Calculated properties

crystal  symmetry  case  method  remark  result
MgZn3Se4  Cm  -  SCAN  -  orientationally averaged effective hole mass (harmonic average) 0.388 mₑ
beta-yttrium pyrosilicate  C2/m, No. 12  -  SCAN  doubtful  orientationally averaged effective hole mass (harmonic average) 2.485 mₑ
Ge2 Si1  Imma, No. 74  +0.75% shear, axes [001] and [100]  GGA-PBEsol  -  orientationally averaged effective hole mass (harmonic average) 0.112 mₑ; elastic strain energy 0.253 meV/atom; shear stress component 0.496 GPa
Ba3HfTi2O9  Pmm2  +1.6% uniaxial strain along [010]  r²SCAN  doubtful  orientationally averaged effective hole mass (harmonic average) 1.297 mₑ
Mg1 O5 Si1 Sn1  Amm2, No. 38  -  GGA-PBE  doubtful  orientationally averaged effective hole mass (harmonic average) 2.751 mₑ
ZrSi7C8  P3m1  -  GGA-PBE  -  orientationally averaged effective hole mass (harmonic average) 0.892 mₑ
As1 Sb1 Sr3  Pm-3m, No. 221  external pressure of 2 GPa  PBEsol+D3(BJ)  -  orientationally averaged effective hole mass (harmonic average) 0.078 mₑ
Os1 S1 Sb1  P21/c, No. 14  -  GGA-PBEsol  -  orientationally averaged effective hole mass (harmonic average) 0.538 mₑ